Calculations on ordered CsNiCl$_{1.5}$I$_{1.5}$ [Cm] (+0.5% axial strain in the [001] direction) with DFT-PBE yield a longest I bond length in the first coordination shell of 2.774 angstrom and a mean lateral strain ε$_{lat}$ of -0.128 %. Calculations on Zr$_2$V$_3$N$_5$ [R$\bar{3}$m] (cell parameters taken from Zr$_2$Nb$_3$N$_5$) with DFT-PBE (remark: doubtful) yield a magnetic moment of 0.1 μB/atom.